Computed values

Crystal & Symmetry & Case & Functional & Near-Fermi-level density of states (DOS, window half-width ≈ 0.4 eV) [states/eV per atom] \\
\hline
MoPt$_2$Si$_3$ & Pmc2$_1$, orthorhombic & - & MS0 & 0.196 \\
TiTaSb & I4/mmm, tetragonal & neutral Ta$_\text{Ti}$ defect, 30-atom supercell & GGA-PBEsol & 0.643 \\